First-principles data

HgSn2Bi2 (P4/mbm)
functional: r2SCAN+rVV10
average volume of mercury atoms by Bader partitioning: 32.3 Å³
average volume of tin atoms by Bader partitioning: 26.4 Å³
average volume of bismuth atoms by Bader partitioning: 32.0 Å³

Rh6Ni2V (C2/m)
functional: r²SCAN
average volume of vanadium atoms by Bader partitioning: 9.1 Å³
average volume of nickel atoms by Bader partitioning: 10.7 Å³
average volume of rhodium atoms by Bader partitioning: 14.4 Å³

K2PtS6H6 (P-3)
functional: r2SCAN+rVV10
average volume of potassium atoms by Bader partitioning: 22.6 Å³
average volume of platinum atoms by Bader partitioning: 15.8 Å³
average volume of hydrogen atoms by Bader partitioning: 6.6 Å³
average volume of sulfur atoms by Bader partitioning: 28.9 Å³

InNiLa3 (C2/m)
functional: r²SCAN
average volume of lanthanum atoms by Bader partitioning: 28.1 Å³
average volume of nickel atoms by Bader partitioning: 25.1 Å³
average volume of indium atoms by Bader partitioning: 37.5 Å³

Na8CeSi6O18 (R-3m)
functional: r²SCAN
average volume of sodium atoms by Bader partitioning: 8.6 Å³
average volume of cerium atoms by Bader partitioning: 15.5 Å³
average volume of silicon atoms by Bader partitioning: 2.8 Å³
average volume of oxygen atoms by Bader partitioning: 17.7 Å³

Cu2YErO4 (P-3m1)
functional: r²SCAN
average volume of erbium atoms by Bader partitioning: 13.0 Å³
average volume of yttrium atoms by Bader partitioning: 12.6 Å³
average volume of copper atoms by Bader partitioning: 19.0 Å³
average volume of oxygen atoms by Bader partitioning: 14.2 Å³

antiperovskite InTi3C
functional: r²SCAN
average volume of titanium atoms by Bader partitioning: 11.2 Å³
average volume of indium atoms by Bader partitioning: 28.0 Å³
average volume of carbon atoms by Bader partitioning: 14.3 Å³

Ga4IrNi2Sr (R-3m)
functional: r²SCAN
average volume of strontium atoms by Bader partitioning: 20.6 Å³
average volume of nickel atoms by Bader partitioning: 14.7 Å³
average volume of iridium atoms by Bader partitioning: 18.4 Å³
average volume of gallium atoms by Bader partitioning: 17.4 Å³

cobalt hureaulite (Co5(HPO4)2(PO4)2·4H2O)
functional: r2SCAN+U
average volume of cobalt atoms by Bader partitioning: 9.6 Å³
average volume of hydrogen atoms by Bader partitioning: 1.4 Å³
average volume of phosphorus atoms by Bader partitioning: 2.8 Å³
average volume of oxygen atoms by Bader partitioning: 14.1 Å³

C8H16N2O12Se2V2 (P-1)
functional: r2SCAN+rVV10
average volume of nitrogen atoms by Bader partitioning: 8.5 Å³
average volume of hydrogen atoms by Bader partitioning: 5.3 Å³
average volume of vanadium atoms by Bader partitioning: 7.3 Å³
average volume of carbon atoms by Bader partitioning: 7.6 Å³
average volume of oxygen atoms by Bader partitioning: 15.4 Å³
average volume of selenium atoms by Bader partitioning: 16.5 Å³

MnCs4As2S8 (P-1)
functional: r2SCAN+rVV10
average volume of cesium atoms by Bader partitioning: 37.7 Å³
average volume of manganese atoms by Bader partitioning: 12.3 Å³
average volume of arsenic atoms by Bader partitioning: 13.9 Å³
average volume of sulfur atoms by Bader partitioning: 33.4 Å³

Ru5V2SiB2 (P4/mbm)
functional: r²SCAN
average volume of vanadium atoms by Bader partitioning: 9.7 Å³
average volume of ruthenium atoms by Bader partitioning: 15.1 Å³
average volume of silicon atoms by Bader partitioning: 9.8 Å³
average volume of boron atoms by Bader partitioning: 6.8 Å³

Ir2La3Si2 (Cmcm)
functional: r²SCAN
average volume of lanthanum atoms by Bader partitioning: 22.4 Å³
average volume of iridium atoms by Bader partitioning: 27.3 Å³
average volume of silicon atoms by Bader partitioning: 17.4 Å³

Co4TaSc3 (Pmmm)
functional: r²SCAN
average volume of scandium atoms by Bader partitioning: 10.6 Å³
average volume of tantalum atoms by Bader partitioning: 15.4 Å³
average volume of cobalt atoms by Bader partitioning: 18.6 Å³

Sr5Ga2F16 (Ccce)
functional: r²SCAN
average volume of strontium atoms by Bader partitioning: 16.6 Å³
average volume of gallium atoms by Bader partitioning: 6.3 Å³
average volume of fluorine atoms by Bader partitioning: 14.6 Å³

TaSr3N3 (P63/m)
functional: r²SCAN
average volume of strontium atoms by Bader partitioning: 20.0 Å³
average volume of tantalum atoms by Bader partitioning: 22.6 Å³
average volume of nitrogen atoms by Bader partitioning: 21.8 Å³

PtPd2RhBa8 (Cmmm)
functional: r²SCAN
average volume of barium atoms by Bader partitioning: 41.6 Å³
average volume of rhodium atoms by Bader partitioning: 46.9 Å³
average volume of palladium atoms by Bader partitioning: 47.8 Å³
average volume of platinum atoms by Bader partitioning: 47.5 Å³

Sr3Ge2As4 (P21/c)
functional: r2SCAN+rVV10
average volume of strontium atoms by Bader partitioning: 20.1 Å³
average volume of germanium atoms by Bader partitioning: 19.1 Å³
average volume of arsenic atoms by Bader partitioning: 36.5 Å³

SnCu2Cs3Br9 (P-3m1)
functional: r2SCAN+rVV10
average volume of cesium atoms by Bader partitioning: 35.8 Å³
average volume of copper atoms by Bader partitioning: 12.6 Å³
average volume of tin atoms by Bader partitioning: 17.5 Å³
average volume of bromine atoms by Bader partitioning: 33.5 Å³

CeLiKSe3 (P21/m)
functional: r2SCAN+rVV10
average volume of potassium atoms by Bader partitioning: 22.1 Å³
average volume of lithium atoms by Bader partitioning: 3.6 Å³
average volume of cerium atoms by Bader partitioning: 19.7 Å³
average volume of selenium atoms by Bader partitioning: 40.4 Å³

AlLa12Ge5 (Immm)
functional: r²SCAN
average volume of lanthanum atoms by Bader partitioning: 29.9 Å³
average volume of aluminum atoms by Bader partitioning: 41.6 Å³
average volume of germanium atoms by Bader partitioning: 31.1 Å³

La2Ir4InSi3 (P-4m2)
functional: r²SCAN
average volume of lanthanum atoms by Bader partitioning: 19.7 Å³
average volume of iridium atoms by Bader partitioning: 23.1 Å³
average volume of indium atoms by Bader partitioning: 16.1 Å³
average volume of silicon atoms by Bader partitioning: 12.5 Å³

Mn2YBaO5 (P4/nmm)
functional: r2SCAN+U
average volume of barium atoms by Bader partitioning: 22.3 Å³
average volume of yttrium atoms by Bader partitioning: 12.1 Å³
average volume of manganese atoms by Bader partitioning: 9.4 Å³
average volume of oxygen atoms by Bader partitioning: 12.9 Å³

ScCu2Ga3 (Immm)
functional: r²SCAN
average volume of scandium atoms by Bader partitioning: 11.2 Å³
average volume of copper atoms by Bader partitioning: 15.6 Å³
average volume of gallium atoms by Bader partitioning: 17.1 Å³

TiPtF6 (C2/m)
functional: r2SCAN+rVV10
average volume of platinum atoms by Bader partitioning: 20.4 Å³
average volume of titanium atoms by Bader partitioning: 6.6 Å³
average volume of fluorine atoms by Bader partitioning: 13.3 Å³

MnB2O4 (P21/c)
functional: r2SCAN+U
average volume of manganese atoms by Bader partitioning: 10.1 Å³
average volume of boron atoms by Bader partitioning: 1.1 Å³
average volume of oxygen atoms by Bader partitioning: 11.5 Å³

KBaYB2O6 (R3m)
functional: r²SCAN
average volume of potassium atoms by Bader partitioning: 17.6 Å³
average volume of barium atoms by Bader partitioning: 23.6 Å³
average volume of yttrium atoms by Bader partitioning: 12.3 Å³
average volume of boron atoms by Bader partitioning: 1.6 Å³
average volume of oxygen atoms by Bader partitioning: 15.7 Å³

IrMgSrO6 (P312)
functional: r²SCAN
average volume of strontium atoms by Bader partitioning: 17.7 Å³
average volume of magnesium atoms by Bader partitioning: 4.5 Å³
average volume of iridium atoms by Bader partitioning: 9.6 Å³
average volume of oxygen atoms by Bader partitioning: 15.4 Å³

BaSrBiInO6 (F-43m)
functional: r²SCAN
average volume of barium atoms by Bader partitioning: 22.6 Å³
average volume of strontium atoms by Bader partitioning: 18.1 Å³
average volume of bismuth atoms by Bader partitioning: 11.6 Å³
average volume of indium atoms by Bader partitioning: 10.7 Å³
average volume of oxygen atoms by Bader partitioning: 14.2 Å³

Pt5Nb4Mg (P4/mmm)
functional: r²SCAN
average volume of magnesium atoms by Bader partitioning: 5.2 Å³
average volume of niobium atoms by Bader partitioning: 13.2 Å³
average volume of platinum atoms by Bader partitioning: 20.4 Å³

RaCs6Br8 (R-3)
functional: r2SCAN+rVV10
average volume of cesium atoms by Bader partitioning: 38.9 Å³
average volume of radium atoms by Bader partitioning: 31.9 Å³
average volume of bromine atoms by Bader partitioning: 45.3 Å³

AlZn2Cu3 (Cmmm)
functional: r²SCAN
average volume of copper atoms by Bader partitioning: 14.3 Å³
average volume of zinc atoms by Bader partitioning: 12.3 Å³
average volume of aluminum atoms by Bader partitioning: 7.8 Å³